Relaxed structures from a DFT study of Zr at the coincidence interface of Cu(001) with TiN(001)

They can include metastable forms and reference structures, such as a clean host or a free molecule. Learned potentials proposed many of the starting structures, and made any amorphous part.

A periodic cell (Cu104N36Ti36Zr), relaxed in r2SCAN with the first 31 atoms held:
177
Lattice="-7.5849 5.0566 0 -5.0566 -7.5849 0 3.7924 -2.5283 23.6599" pbc="T T T"
Ti -2.956 -7.203 19.231
Ti -5.434 -5.484 19.231
N -3.381 -5.057 19.236
Ti -1.305 -4.626 19.229
Ti -8.009 -3.838 19.235
Ti -3.754 -2.96 19.229
N -1.678 -2.529 19.236
Ti 0.374 -2.102 19.231
N 2.525 -1.682 19.234
Ti -2.104 -0.383 19.231
N -0.001 -0.001 19.191
Ti -4.635 1.309 19.235
N -2.529 1.681 19.234
N -0.866 -6.723 19.313
N 0.861 -4.191 19.315
N -5.921 -3.395 19.315
Ti -6.322 -1.265 19.269
N -4.193 -0.863 19.313
Cu -1.182 -6.408 21.412
Cu 1.172 -3.877 21.412
Cu -6.232 -3.709 21.412
Cu -3.877 -1.178 21.412
Cu -6.346 -6.317 21.674
Cu -3.788 -6.297 21.678
Cu -1.272 -1.289 21.678
Cu 1.286 -1.269 21.674
Cu -1.25 -8.886 21.751
Cu -3.756 -3.778 21.751
Cu -1.303 -3.808 21.751
Cu -3.809 1.3 21.751
Cu -6.322 -1.265 21.855
Cu -5.043 -6.338 1.531
Cu -10.093 -3.805 1.529
Cu -7.573 -3.796 1.519
Cu -5.027 -3.816 1.545
Cu -2.507 -3.807 1.539
Cu -10.081 -1.272 1.543
Cu -7.566 -1.289 1.54
Cu -5.038 -1.264 1.54
Cu -2.517 -1.282 1.547
Cu -7.571 1.264 1.55
Cu -5.028 1.254 1.522
Cu -2.504 1.261 1.524
Cu -7.546 3.785 1.523
Cu -8.813 -5.065 3.311
Cu -6.297 -5.068 3.299
Cu -3.757 -5.085 3.326
Cu -8.828 -2.557 3.336
Cu -6.297 -2.554 3.313
Cu -11.336 -2.54 3.324
Cu -3.763 -2.549 3.319
Cu -1.229 -2.536 3.317
Cu -8.82 -0.026 3.323
Cu -6.288 -0.01 3.307
Cu -3.753 -0.002 3.315
Cu -1.225 -0.021 3.301
Cu -6.277 2.52 3.309
Cu -5.029 -6.334 5.086
Cu -10.069 -3.835 5.141
Cu -7.546 -3.837 5.112
Cu -5.032 -3.833 5.085
Cu -2.486 -3.812 5.088
Cu -10.081 -1.3 5.131
Cu -7.543 -1.29 5.086
Cu -5.02 -1.289 5.061
Cu -2.471 -1.271 5.091
Cu 0.061 -1.276 5.085
Cu -7.532 1.255 5.069
Cu -5.007 1.268 5.078
Cu -2.464 1.261 5.086
Cu -6.247 -2.57 6.846
Cu -3.753 -2.567 6.834
Cu -1.169 -2.507 6.849
Cu -8.766 0.022 6.834
Cu -6.252 -0.013 6.837
Cu -3.758 -0.012 6.786
Cu -3.774 -7.658 6.91
Cu -3.798 -5.091 6.869
Cu -8.781 -2.594 6.881
Cu -1.197 0.06 6.879
Cu -6.267 2.464 6.937
Cu -6.279 -5.083 6.983
Cu -3.703 2.446 6.971
Cu -2.461 -6.344 8.487
Cu -2.429 -3.769 8.505
Cu -7.482 -1.179 8.547
Cu -2.522 -1.121 8.465
Cu -4.997 -1.468 8.646
Cu -7.435 -3.703 8.678
Cu -0.052 -1.267 8.712
Cu -4.944 0.965 8.671
Cu -4.979 -6.386 8.807
Cu -4.929 -3.906 8.802
Cu -7.49 1.331 8.866
Zr -10.045 -4.02 9.122
Cu -2.569 1.522 9.278
Cu -3.296 -5.086 10.265
Cu -1.707 -2.389 10.268
Cu -6.293 -2.558 10.427
Cu -8.73 -1.903 10.368
Cu -3.663 -0.502 10.417
Cu -6.271 -0.139 10.447
Cu -1.146 -0.069 10.534
Cu -3.582 -7.355 10.877
Cu -5.655 -5.203 10.958
Cu -1.025 -4.567 11.006
Cu -3.969 -2.907 11.009
Cu 0.603 -2.191 11.015
Cu -8.036 -4.128 11.076
Cu -4.676 1.61 11.064
N -3 -7.148 12.959
N -5.51 -5.458 12.992
Ti -3.392 -5.075 12.971
N -1.276 -4.632 12.989
Ti -10.136 -4.138 12.966
N -8.018 -3.782 13.028
Ti -5.928 -3.338 13.032
N -3.818 -2.937 13.001
Ti -1.713 -2.483 12.967
N 0.396 -2.11 13.015
Ti -8.384 -1.668 12.96
N -6.333 -1.255 13.034
Ti -4.277 -0.839 12.998
N -2.119 -0.412 12.998
Ti -0.055 0.005 13.017
Ti -6.74 0.828 13.022
N -4.646 1.262 13.024
Ti -2.532 1.618 12.997
N -3.385 -5.054 15.022
N -1.701 -2.525 15.028
N -8.441 -1.677 15.044
N -0.018 0.006 15.036
N -2.541 1.688 15.035
N -5.073 3.381 15.033
Ti -2.953 -7.154 15.073
Ti -5.494 -5.462 15.075
Ti -1.286 -4.629 15.07
Ti -8.031 -3.79 15.073
N -5.915 -3.366 15.069
Ti -3.799 -2.95 15.082
Ti 0.411 -2.109 15.071
Ti -6.335 -1.261 15.124
N -4.232 -0.839 15.061
Ti -2.137 -0.431 15.097
N -6.756 0.846 15.061
Ti -4.646 1.287 15.074
Ti -2.539 -9.259 17.167
N -2.955 -7.163 17.187
Ti -0.846 -6.739 17.193
N -5.482 -5.474 17.189
Ti -3.372 -5.066 17.157
N -1.269 -4.634 17.191
Ti 0.836 -4.219 17.189
N -8.012 -3.789 17.197
Ti -5.907 -3.363 17.188
N -3.801 -2.95 17.194
Ti -1.699 -2.519 17.163
N 0.411 -2.106 17.186
N -6.33 -1.262 17.24
Ti -4.226 -0.842 17.19
N -2.117 -0.418 17.199
Ti -0.006 0.001 17.16
N -4.646 1.267 17.198
Ti -2.534 1.68 17.164
Cu -5.048 -7.589 23.41
Cu -2.503 -7.565 23.386
Cu 0.014 -7.619 23.422
Cu -2.494 -5.094 23.427
Cu -0.016 -5.064 23.426
Cu -7.54 -5.04 23.421
Cu -5.07 -5.047 23.387
Cu 2.503 -2.557 23.424
Cu -5.02 -2.529 23.423
Cu -2.541 -2.506 23.433
Cu 0.032 -2.549 23.387
Cu -5.049 0.016 23.425
Cu -2.534 -0.032 23.385

A periodic cell (Cu104N36Ti36Zr), relaxed in r2SCAN with the first 31 atoms held:
177
Lattice="-7.5849 5.0566 0 -5.0566 -7.5849 0 3.7924 -2.5283 23.6599" pbc="T T T"
Ti -2.956 -7.203 19.231
Ti -5.434 -5.484 19.231
N -3.381 -5.057 19.236
Ti -1.305 -4.626 19.229
Ti -8.009 -3.838 19.235
Ti -3.754 -2.96 19.229
N -1.678 -2.529 19.236
Ti 0.374 -2.102 19.231
N 2.525 -1.682 19.234
Ti -2.104 -0.383 19.231
N -0.001 -0.001 19.191
Ti -4.635 1.309 19.235
N -2.529 1.681 19.234
N -0.866 -6.723 19.313
N 0.861 -4.191 19.315
N -5.921 -3.395 19.315
Ti -6.322 -1.265 19.269
N -4.193 -0.863 19.313
Cu -1.182 -6.408 21.412
Cu 1.172 -3.877 21.412
Cu -6.232 -3.709 21.412
Cu -3.877 -1.178 21.412
Cu -6.346 -6.317 21.674
Cu -3.788 -6.297 21.678
Cu -1.272 -1.289 21.678
Cu 1.286 -1.269 21.674
Cu -1.25 -8.886 21.751
Cu -3.756 -3.778 21.751
Cu -1.303 -3.808 21.751
Cu -3.809 1.3 21.751
Cu -6.322 -1.265 21.855
Cu -4.998 -6.363 1.536
Cu -10.049 -3.835 1.527
Cu -7.521 -3.828 1.533
Cu -4.979 -3.84 1.547
Cu -2.456 -3.831 1.539
Cu -10.033 -1.289 1.547
Cu -7.513 -1.311 1.527
Cu -4.989 -1.291 1.54
Cu -4.984 1.225 1.524
Cu -2.458 1.232 1.535
Cu -7.509 3.757 1.527
Cu -2.47 -1.313 1.554
Cu -7.525 1.237 1.551
Cu -8.755 -5.108 3.317
Cu -6.22 -5.109 3.317
Cu -3.685 -5.112 3.331
Cu -11.275 -2.583 3.303
Cu -8.75 -2.578 3.307
Cu -6.218 -2.583 3.315
Cu -3.685 -2.595 3.329
Cu -1.156 -2.585 3.342
Cu -1.158 -0.071 3.316
Cu -8.739 -0.05 3.337
Cu -6.229 -0.049 3.312
Cu -3.689 -0.047 3.316
Cu -6.223 2.473 3.315
Cu -4.914 -6.408 5.084
Cu -9.998 -3.851 5.089
Cu -7.465 -3.852 5.092
Cu -4.932 -3.869 5.101
Cu -2.379 -3.874 5.133
Cu -9.985 -1.348 5.096
Cu -7.447 -1.332 5.091
Cu -4.926 -1.327 5.07
Cu -2.389 -1.337 5.102
Cu 0.16 -1.334 5.113
Cu -7.424 1.195 5.141
Cu -4.943 1.195 5.083
Cu -2.381 1.189 5.075
Cu -3.687 -2.588 6.845
Cu -3.624 -0.073 6.843
Cu -3.648 2.423 6.796
Cu -6.154 -5.157 6.862
Cu -3.631 -5.203 6.867
Cu -8.759 -2.608 6.871
Cu -6.188 -2.599 6.865
Cu -1.04 -2.597 6.884
Cu -8.621 -0.121 6.907
Cu -6.106 -0.099 6.93
Cu -1.071 -0.06 6.872
Cu -3.623 -7.69 6.972
Cu -6.091 2.465 6.976
Cu -7.591 -3.951 8.479
Cu -2.35 -3.873 8.46
Cu -2.422 -1.33 8.538
Cu -4.896 -3.887 8.565
Cu -7.385 -1.486 8.702
Cu 0.107 -1.3 8.702
Cu -4.553 1.186 8.681
Cu -2.122 1.16 8.728
Cu -4.754 -6.392 8.809
Cu -2.276 -6.413 8.76
Cu -4.936 -1.367 8.85
Zr -7.147 1.134 9.13
Cu -10.163 -4.053 9.277
Cu -3.466 -4.839 10.261
Cu -6.297 -3.215 10.309
Cu -1.655 -2.625 10.338
Cu -3.449 -0.214 10.432
Cu -8.12 -5.076 10.489
Cu -8.592 -2.558 10.459
Cu -1.023 -0.215 10.482
Cu -3.422 -7.21 10.925
Cu -5.66 -5.475 11.012
Cu -1.197 -5.06 10.954
Cu -4.049 -2.59 10.959
Cu -6.354 -0.912 11.001
Cu 0.587 -2.001 11.091
Cu -5.139 1.376 11.064
Ti -1.765 -2.46 12.948
N -3.025 -7.149 12.973
N -5.542 -5.454 13.006
Ti -3.411 -5.044 12.975
N -1.331 -4.636 12.976
Ti -10.096 -4.159 12.993
N -8.066 -3.766 13.023
Ti -5.982 -3.342 12.983
N -3.856 -2.914 12.969
N 0.359 -2.069 13.039
Ti -8.463 -1.697 13.022
N -6.373 -1.236 13.017
Ti -4.268 -0.794 13.018
N -2.164 -0.389 13.018
Ti -0.084 0.024 13.031
Ti -6.862 0.871 12.999
N -4.694 1.296 13.018
Ti -2.587 1.671 12.997
N -3.412 -5.039 15.023
N -1.736 -2.512 15.023
N -0.041 0.019 15.045
N -2.571 1.703 15.045
N -5.095 3.392 15.034
Ti -2.989 -7.148 15.074
Ti -5.518 -5.445 15.078
Ti -1.314 -4.613 15.081
Ti -8.03 -3.783 15.101
N -5.938 -3.351 15.051
Ti -3.837 -2.935 15.07
Ti 0.375 -2.099 15.071
N -8.468 -1.67 15.062
Ti -6.362 -1.243 15.099
N -4.261 -0.824 15.059
Ti -2.158 -0.406 15.103
N -6.79 0.859 15.062
Ti -4.693 1.294 15.075
N -2.967 -7.158 17.189
Ti -0.856 -6.733 17.189
N -5.491 -5.468 17.189
Ti -3.381 -5.051 17.156
N -1.283 -4.628 17.193
Ti 0.817 -4.214 17.193
N -8.023 -3.783 17.211
Ti -5.921 -3.358 17.192
N -3.815 -2.942 17.192
Ti -1.711 -2.518 17.166
N 0.4 -2.101 17.189
Ti 2.514 -1.677 17.165
N -6.34 -1.256 17.225
Ti -4.236 -0.837 17.189
N -2.129 -0.413 17.203
Ti -0.022 0.005 17.16
N -4.661 1.271 17.199
Ti -2.545 1.692 17.163
Cu -5.021 -7.605 23.415
Cu -2.482 -7.579 23.391
Cu 0.039 -7.634 23.424
Cu -5.048 -5.063 23.392
Cu -2.469 -5.113 23.422
Cu 0.007 -5.073 23.426
Cu -7.518 -5.049 23.422
Cu 0.057 -2.563 23.386
Cu 2.524 -2.568 23.429
Cu -4.997 -2.539 23.42
Cu -2.513 -2.518 23.433
Cu -5.024 0.001 23.424
Cu -2.513 -0.042 23.388

A periodic cell (Cu104N36Ti36Zr), relaxed in r2SCAN with the first 31 atoms held:
177
Lattice="-7.5849 5.0566 0 -5.0566 -7.5849 0 3.7924 -2.5283 23.6599" pbc="T T T"
Ti -2.956 -7.203 19.231
Ti -5.434 -5.484 19.231
N -3.381 -5.057 19.236
Ti -1.305 -4.626 19.229
Ti -8.009 -3.838 19.235
Ti -3.754 -2.96 19.229
N -1.678 -2.529 19.236
Ti 0.374 -2.102 19.231
N 2.525 -1.682 19.234
Ti -2.104 -0.383 19.231
N -0.001 -0.001 19.191
Ti -4.635 1.309 19.235
N -2.529 1.681 19.234
N -0.866 -6.723 19.313
N 0.861 -4.191 19.315
N -5.921 -3.395 19.315
Ti -6.322 -1.265 19.269
N -4.193 -0.863 19.313
Cu -1.182 -6.408 21.412
Cu 1.172 -3.877 21.412
Cu -6.232 -3.709 21.412
Cu -3.877 -1.178 21.412
Cu -6.346 -6.317 21.674
Cu -3.788 -6.297 21.678
Cu -1.272 -1.289 21.678
Cu 1.286 -1.269 21.674
Cu -1.25 -8.886 21.751
Cu -3.756 -3.778 21.751
Cu -1.303 -3.808 21.751
Cu -3.809 1.3 21.751
Cu -6.322 -1.265 21.855
Cu -5.089 -6.313 1.523
Cu -10.139 -3.784 1.514
Cu -7.612 -3.776 1.514
Cu -5.068 -3.791 1.539
Cu -2.55 -3.78 1.537
Cu -7.606 -1.264 1.528
Cu -2.562 -1.261 1.541
Cu -10.122 -1.244 1.541
Cu -5.079 -1.239 1.527
Cu -7.615 1.287 1.542
Cu -5.073 1.273 1.514
Cu -2.549 1.281 1.514
Cu -7.599 3.807 1.524
Cu -6.363 -5.037 3.289
Cu -3.824 -5.043 3.313
Cu -11.406 -2.514 3.295
Cu -8.885 -2.524 3.31
Cu -6.352 -2.51 3.297
Cu -3.83 -2.503 3.319
Cu -1.293 -2.505 3.32
Cu -8.873 0.014 3.322
Cu -6.348 0.023 3.298
Cu -3.819 0.032 3.309
Cu -1.303 0.015 3.302
Cu -6.344 2.545 3.299
Cu -3.831 2.549 3.289
Cu -5.117 -6.29 5.053
Cu -10.149 -3.797 5.098
Cu -7.631 -3.787 5.08
Cu -5.131 -3.77 5.069
Cu -2.577 -3.771 5.075
Cu -10.166 -1.268 5.08
Cu -7.608 -1.259 5.068
Cu -5.104 -1.219 5.078
Cu -2.571 -1.214 5.093
Cu -0.017 -1.237 5.073
Cu -7.591 1.289 5.079
Cu -5.091 1.305 5.093
Cu -2.583 1.326 5.08
Cu -3.852 -7.587 6.842
Cu -3.929 -5.048 6.819
Cu -8.877 -2.548 6.841
Cu -3.882 -2.494 6.802
Cu -1.266 -2.483 6.791
Cu -8.879 0.002 6.774
Cu -1.312 0.122 6.814
Cu -6.414 -5.011 6.942
Cu -6.374 -2.524 6.865
Cu -6.356 0.036 6.879
Cu -3.853 0.099 6.867
Cu -6.33 2.542 6.947
Cu -3.829 2.551 6.967
Cu -2.586 -6.319 8.444
Cu -2.609 -3.763 8.391
Cu -2.552 -1.146 8.418
Cu -5.109 -1.32 8.588
Cu -7.638 -1.185 8.612
Cu -0.082 -1.18 8.566
Cu -5.185 -6.265 8.689
Cu -7.638 -3.699 8.687
Cu -7.741 1.267 8.658
Cu -5.106 1.28 8.74
Cu -10.13 -3.777 8.84
Cu -5.081 -3.803 8.807
Cu -2.649 1.461 9.176
Cu -3.334 -5.025 10.25
Cu -1.854 -2.5 10.218
Cu -3.876 -7.348 10.423
Cu -6.434 -2.473 10.412
Cu -9.003 -2.065 10.371
Cu -3.738 -0.599 10.36
Cu -6.297 -0.043 10.379
Cu -1.292 -0.135 10.543
Zr 0.699 -2.357 10.793
Cu -5.684 -5.256 10.942
Cu -1.048 -4.686 11.002
Cu -8.041 -4.198 11.028
Cu -4.126 -2.923 11.026
Cu -4.501 1.491 11.128
Ti -1.727 -2.491 12.945
N 0.466 -2.147 12.919
Ti -5.029 -7.555 12.974
N -2.923 -7.159 13.023
N -5.477 -5.488 12.975
Ti -3.333 -5.117 12.959
N -1.247 -4.67 12.996
Ti -10.05 -4.109 13.041
N -8.003 -3.809 13.011
Ti -5.925 -3.354 13.036
N -3.783 -2.953 12.987
Ti -8.384 -1.696 12.999
N -6.308 -1.285 13.033
Ti -4.226 -0.861 13.007
N -2.085 -0.427 13.003
Ti -2.484 1.59 13.025
Ti -6.708 0.721 13.054
N -4.59 1.225 13.053
N -3.36 -5.06 15.025
N -1.67 -2.54 15.019
Ti 0.43 -2.117 14.996
N 0.015 -0.015 15.028
N -2.51 1.674 15.049
Ti -2.937 -7.155 15.104
Ti -5.455 -5.488 15.071
Ti -1.262 -4.636 15.073
Ti -7.995 -3.808 15.095
N -5.887 -3.385 15.067
Ti -3.777 -2.965 15.071
N -8.414 -1.693 15.066
Ti -6.309 -1.278 15.137
N -4.203 -0.861 15.065
Ti -2.095 -0.444 15.095
N -6.733 0.835 15.082
Ti -4.624 1.259 15.082
N -5.048 3.365 15.055
Ti -2.53 -9.268 17.16
N -2.943 -7.169 17.201
Ti -0.83 -6.743 17.197
N -5.469 -5.482 17.188
Ti -3.36 -5.071 17.164
N -1.259 -4.638 17.192
Ti 0.845 -4.222 17.184
N -7.999 -3.797 17.205
Ti -5.895 -3.37 17.185
N -3.786 -2.956 17.193
Ti -1.683 -2.523 17.157
N 0.422 -2.115 17.184
N -6.316 -1.269 17.243
Ti -4.214 -0.851 17.196
N -2.103 -0.427 17.196
Ti 0.003 -0.009 17.157
N -4.633 1.258 17.203
Ti -2.517 1.67 17.164
Cu -2.522 -7.555 23.381
Cu -0.008 -7.604 23.42
Cu -2.517 -5.081 23.426
Cu -0.037 -5.056 23.419
Cu -7.562 -5.027 23.42
Cu -5.093 -5.034 23.382
Cu -5.043 -2.519 23.422
Cu -2.566 -2.489 23.421
Cu 0.012 -2.538 23.383
Cu 2.482 -2.547 23.421
Cu -5.074 0.032 23.42
Cu -2.556 -0.02 23.384
Cu -0.011 0.006 23.405

A periodic cell (Cu104N36Ti36Zr), relaxed in r2SCAN with the first 31 atoms held:
177
Lattice="-7.5849 5.0566 0 -5.0566 -7.5849 0 3.7924 -2.5283 23.6599" pbc="T T T"
Ti -2.956 -7.203 19.231
Ti -5.434 -5.484 19.231
N -3.381 -5.057 19.236
Ti -1.305 -4.626 19.229
Ti -8.009 -3.838 19.235
Ti -3.754 -2.96 19.229
N -1.678 -2.529 19.236
Ti 0.374 -2.102 19.231
N 2.525 -1.682 19.234
Ti -2.104 -0.383 19.231
N -0.001 -0.001 19.191
Ti -4.635 1.309 19.235
N -2.529 1.681 19.234
N -0.866 -6.723 19.313
N 0.861 -4.191 19.315
N -5.921 -3.395 19.315
Ti -6.322 -1.265 19.269
N -4.193 -0.863 19.313
Cu -1.182 -6.408 21.412
Cu 1.172 -3.877 21.412
Cu -6.232 -3.709 21.412
Cu -3.877 -1.178 21.412
Cu -6.346 -6.317 21.674
Cu -3.788 -6.297 21.678
Cu -1.272 -1.289 21.678
Cu 1.286 -1.269 21.674
Cu -1.25 -8.886 21.751
Cu -3.756 -3.778 21.751
Cu -1.303 -3.808 21.751
Cu -3.809 1.3 21.751
Cu -6.322 -1.265 21.855
Cu -5.075 -6.346 1.533
Cu -10.123 -3.816 1.525
Cu -7.596 -3.807 1.526
Cu -5.054 -3.822 1.548
Cu -2.535 -3.81 1.542
Cu -7.588 -1.295 1.539
Cu -5.065 -1.274 1.536
Cu -2.548 -1.29 1.547
Cu -5.058 1.24 1.524
Cu -2.533 1.249 1.525
Cu -7.599 1.255 1.548
Cu -7.584 3.778 1.534
Cu -10.108 -1.275 1.552
Cu -6.335 -5.085 3.307
Cu -3.802 -5.083 3.326
Cu -11.387 -2.553 3.316
Cu -8.864 -2.565 3.321
Cu -6.318 -2.56 3.315
Cu -3.802 -2.553 3.338
Cu -1.282 -2.547 3.325
Cu -8.851 -0.024 3.33
Cu -6.324 -0.026 3.32
Cu -3.799 -0.028 3.32
Cu -1.285 -0.034 3.321
Cu -6.326 2.498 3.305
Cu -3.803 2.496 3.303
Cu -5.092 -6.353 5.08
Cu -10.129 -3.858 5.093
Cu -7.599 -3.852 5.081
Cu -5.08 -3.836 5.105
Cu -2.536 -3.821 5.113
Cu -10.135 -1.306 5.099
Cu -7.578 -1.308 5.074
Cu -5.056 -1.291 5.114
Cu -2.537 -1.291 5.142
Cu -0.009 -1.306 5.085
Cu -5.061 1.241 5.1
Cu -2.556 1.236 5.097
Cu -7.576 1.25 5.089
Cu -3.838 -7.685 6.831
Cu -8.853 -2.611 6.804
Cu -8.828 -0.041 6.817
Cu -6.4 -5.118 6.905
Cu -3.857 -5.135 6.864
Cu -6.344 -2.58 6.859
Cu -3.813 -2.6 6.894
Cu -1.204 -2.552 6.894
Cu -6.332 -0.012 6.866
Cu -3.807 0.01 6.892
Cu -1.267 0.013 6.888
Cu -6.287 2.486 6.953
Cu -3.824 2.49 6.97
Cu -2.551 -6.529 8.433
Cu -2.487 -3.906 8.538
Cu -2.529 -1.24 8.513
Cu -7.671 -3.718 8.635
Cu -5.105 -1.38 8.611
Cu -7.622 -1.204 8.614
Cu -5.106 -6.393 8.729
Cu -5.147 -3.948 8.674
Cu 0.089 -1.267 8.7
Cu -5.06 1.147 8.707
Cu -7.549 1.258 8.78
Cu -2.553 1.464 9.031
Cu -10.043 -4.055 9.204
Cu -3.399 -5.322 10.231
Cu -1.435 -2.444 10.185
Cu -6.468 -2.56 10.349
Cu -3.736 -0.295 10.306
Cu -8.978 -2.037 10.403
Cu -3.857 -7.603 10.541
Cu -6.292 -0.121 10.467
Cu -1.313 -0.091 10.553
Zr -3.873 -2.853 10.78
Cu -5.721 -5.237 10.942
Cu -1.139 -4.671 10.983
Cu -8.059 -4.196 11.022
Cu 0.752 -2.395 10.954
Cu -4.662 1.666 11.085
N -3.799 -2.924 12.909
Ti -5.064 -7.562 12.999
N -2.956 -7.157 12.979
N -5.495 -5.468 12.981
Ti -3.349 -5.141 12.957
N -1.241 -4.636 12.995
Ti -10.12 -4.12 13.024
N -8.009 -3.782 13
Ti -5.976 -3.338 13.028
Ti -1.61 -2.461 12.977
N 0.435 -2.107 12.978
Ti -8.373 -1.659 12.993
N -6.325 -1.237 13.031
Ti -4.265 -0.766 13.02
N -2.076 -0.397 12.992
Ti -6.746 0.817 13.035
N -4.618 1.271 13.028
Ti -2.5 1.622 13.014
N -5.052 -7.576 15.032
N -7.578 -5.891 15.045
N -3.368 -5.041 15.022
N -10.113 -4.2 15.044
Ti -3.786 -2.941 14.995
N -1.687 -2.52 15.027
Ti -2.939 -7.143 15.093
Ti -5.465 -5.456 15.066
Ti -1.28 -4.624 15.074
Ti -8.01 -3.79 15.081
N -5.895 -3.361 15.067
Ti 0.427 -2.099 15.076
N -8.426 -1.674 15.06
Ti -6.315 -1.26 15.125
N -4.214 -0.838 15.067
Ti -2.115 -0.426 15.092
N -6.741 0.854 15.072
Ti -4.631 1.283 15.084
Ti -2.533 -9.257 17.157
Ti -5.059 -7.58 17.159
N -2.948 -7.158 17.196
Ti -0.835 -6.736 17.192
Ti -7.577 -5.903 17.163
N -5.475 -5.471 17.186
Ti -3.366 -5.056 17.155
N -1.263 -4.63 17.19
Ti 0.839 -4.218 17.19
N -8.002 -3.788 17.201
Ti -5.9 -3.36 17.179
N -3.794 -2.945 17.188
Ti -1.691 -2.516 17.152
N 0.416 -2.105 17.19
N -6.321 -1.26 17.239
Ti -4.218 -0.845 17.182
N -2.108 -0.416 17.195
N -4.638 1.268 17.204
Cu -2.516 -7.571 23.39
Cu 0.001 -7.621 23.425
Cu -5.084 -5.05 23.389
Cu -2.51 -5.098 23.426
Cu -0.031 -5.071 23.426
Cu -7.556 -5.043 23.427
Cu 0.02 -2.553 23.386
Cu 2.488 -2.563 23.424
Cu -5.038 -2.536 23.426
Cu -2.555 -2.507 23.429
Cu -5.062 0.014 23.426
Cu -2.549 -0.035 23.387
Cu -0.004 -0.01 23.412
